Calculated properties

single Ag adatom at a densely packed step edge of Ir(100)
functional: transition-state theory on PBEsol with r²SCAN+rVV10's prefactor
remark: the same calculation in r2SCAN+rVV10 missed its lab check on barriers
hopping rate per path for step descent at 25 °C: 1.3 s⁻¹
hopping rate per path for step descent at 100 °C: 370 s⁻¹
hopping rate per path for step descent at 250 °C: 240000 s⁻¹
hopping rate per path for step descent at 400 °C: 8.8e+06 s⁻¹

single Ir adatom at a densely packed step edge of Nb(110)
functional: transition-state theory on RPBE with PBEsol's prefactor
remark: the same calculation in r2SCAN+rVV10 missed its lab check on barriers; the adatom is metastable, as it's lower once it enters or rearranges the surface; the slab's magnetism may be an artefact
hopping rate per path for step descent at 25 °C: 6.3e-12 s⁻¹
hopping rate per path for step descent at 100 °C: 3e-07 s⁻¹
hopping rate per path for step descent at 250 °C: 0.063 s⁻¹
hopping rate per path for step descent at 400 °C: 56 s⁻¹

a single Pt adatom at a B step (with a triangular microfacet) of Ag(111)
functional: transition-state theory on RPBE with r²SCAN+rVV10's prefactor
remark: the same calculation in r2SCAN+rVV10 missed its lab check on barriers; the adatom is metastable, as it's lower once it enters or rearranges the surface
hopping rate per path for step descent at 25 °C: 1.4 s⁻¹
hopping rate per path for step descent at 100 °C: 380 s⁻¹
hopping rate per path for step descent at 250 °C: 220000 s⁻¹
hopping rate per path for step descent at 400 °C: 7.5e+06 s⁻¹

single Al adatom at an A step (with a square microfacet) of Zn(0001)
functional: transition-state theory on r²SCAN+rVV10
remark: this method missed its lab check on barriers; the search for paths was incomplete; the adatom is metastable, as it's lower once it enters or rearranges the surface; a saddle lies slightly off the traced path
hopping rate per path for step descent at 25 °C: 9.9e+09 s⁻¹
hopping rate per path for step descent at 100 °C: 2.9e+10 s⁻¹
hopping rate per path for step descent at 250 °C: 9.7e+10 s⁻¹

single Sn atom adsorbed at the B step edge (triangular microfacet) of Ru(0001)
functional: transition-state theory on RPBE with PBEsol's prefactor
remark: the same calculation in r2SCAN+rVV10 missed its lab check on barriers
hopping rate per path for step descent at 25 °C: 6100 s⁻¹
hopping rate per path for step descent at 100 °C: 270000 s⁻¹
hopping rate per path for step descent at 250 °C: 2e+07 s⁻¹
hopping rate per path for step descent at 400 °C: 2.2e+08 s⁻¹

single In adatom at an A step (with a square microfacet) of Re(0001)
functional: transition-state theory on RPBE with r²SCAN+rVV10's prefactor
remark: the same calculation in r2SCAN+rVV10 missed its lab check on barriers
hopping rate per path for step descent at 25 °C: 1.5e+10 s⁻¹
hopping rate per path for step descent at 100 °C: 3.4e+10 s⁻¹

a single Ru adatom at a B step (with a triangular microfacet) of Os(0001)
functional: transition-state theory on r²SCAN+rVV10
remark: this method missed its lab check on barriers; functionals disagree on its spin
hopping rate per path for step descent at 25 °C: 890000 s⁻¹
hopping rate per path for step descent at 100 °C: 1.7e+07 s⁻¹
hopping rate per path for step descent at 250 °C: 4.7e+08 s⁻¹
hopping rate per path for step descent at 400 °C: 3e+09 s⁻¹

single Sb adatom at a densely packed step edge of Pt(100)
functional: transition-state theory on RPBE with r²SCAN+rVV10's prefactor
remark: the same calculation in r2SCAN+rVV10 missed its lab check on barriers
hopping rate per path for step descent at 25 °C: 6.1e-07 s⁻¹
hopping rate per path for step descent at 100 °C: 0.0034 s⁻¹
hopping rate per path for step descent at 250 °C: 62 s⁻¹
hopping rate per path for step descent at 400 °C: 14000 s⁻¹

single In atom adsorbed at the B step edge (triangular microfacet) of Au(111)
functional: transition-state theory on RPBE with r²SCAN+rVV10's prefactor
remark: the same calculation in r2SCAN+rVV10 missed its lab check on barriers; only a scale, as the barrier is under 3 kT
hopping rate per path for step descent at 250 °C: 4.5e+10 s⁻¹
hopping rate per path for step descent at 400 °C: 8.6e+10 s⁻¹

single Pd adatom at a densely packed step edge of Rh(100)
functional: transition-state theory on r²SCAN+rVV10 with PBEsol's prefactor
remark: this method missed its lab check on barriers; the program warned about an electronic state; the slab's magnetism may be an artefact
hopping rate per path for step descent at 25 °C: 1.5e-07 s⁻¹
hopping rate per path for step descent at 100 °C: 0.0011 s⁻¹
hopping rate per path for step descent at 250 °C: 30 s⁻¹
hopping rate per path for step descent at 400 °C: 8600 s⁻¹

single Al adatom at a B-type step on Al(111) with Zn in every other edge site
functional: transition-state theory on r²SCAN+rVV10
remark: this method missed its lab check on barriers; the adatom is metastable, as it's lower once it enters or rearranges the surface; the added element's arrangement is assumed; only a scale, as the barrier is under 3 kT
hopping rate per path for step descent at 25 °C: 4.1e+11 s⁻¹
hopping rate per path for step descent at 100 °C: 6e+11 s⁻¹
hopping rate per path for step descent at 250 °C: 9.2e+11 s⁻¹
hopping rate per path for step descent at 400 °C: 1.2e+12 s⁻¹

a single Au adatom at a close-packed step of Ta(110)
functional: transition-state theory on r²SCAN+rVV10 with PBEsol's prefactor
remark: this method missed its lab check on barriers; the program warned about an electronic state; the slab's magnetism may be an artefact
hopping rate per path for step descent at 25 °C: 20000 s⁻¹
hopping rate per path for step descent at 100 °C: 680000 s⁻¹
hopping rate per path for step descent at 250 °C: 3.8e+07 s⁻¹
hopping rate per path for step descent at 400 °C: 3.6e+08 s⁻¹

a single Zr adatom at a B step (with a triangular microfacet) of Hf(0001)
functional: transition-state theory on PBEsol
remark: the same calculation in r2SCAN+rVV10 missed its lab check on barriers
hopping rate per path for step descent at 25 °C: 4.8e-13 s⁻¹
hopping rate per path for step descent at 100 °C: 3.7e-08 s⁻¹
hopping rate per path for step descent at 250 °C: 0.014 s⁻¹
hopping rate per path for step descent at 400 °C: 17 s⁻¹

a single Pt adatom at an A step (with a square microfacet) of Ni(111)
functional: transition-state theory on r²SCAN+rVV10 with RPBE's prefactor
remark: this method missed its lab check on barriers
hopping rate per path for step descent at 25 °C: 0.37 s⁻¹
hopping rate per path for step descent at 100 °C: 130 s⁻¹
hopping rate per path for step descent at 250 °C: 99000 s⁻¹
hopping rate per path for step descent at 400 °C: 3.9e+06 s⁻¹